{"formula": "association complex formed by Al(C2H5)Cl2 and Zn(C2H5)2 in the gas phase before they exchange ligands to yield Al(C2H5)2Cl and Zn(C2H5)Cl", "case": "singlet spin state", "xc": "ωB97X-D3(BJ)", "Zn–Cl separation for the bond created by the reaction [Å]": 2.82, "Mayer bond order of the new Zn–Cl bond made by the reaction": 0.14}